Calculated properties

We ran r2SCAN with half a core hole on an O atom (neighbours Ga at 1.91 Å (which has 4 O), In at 2.05 Å (5 O), In at 2.25 Å (5 O), In at 2.65 Å (6 O)) in amorphous InGaZnO4 of low density (4.75 g/cm³) (defect-free, quenched sample 2, 1 eV broadening, energy scale calibrated to ZnO's measured peak) (remark: such values missed their lab check; a learned potential made the glass) and found that its onset of the O K-edge absorption (where the cross-section reaches 0.25 Mb) is 531.55 eV, its centroid of the O K-edge absorption (over 528 to 548 eV) is 538.41 eV, its peak energy of the O K-edge absorption (1st of 3 peaks) is 533.6 eV, its peak energy of the O K-edge absorption (2nd of 3 peaks) is 535.6 eV and its peak energy of the O K-edge absorption (3rd of 3 peaks) is 538.3 eV.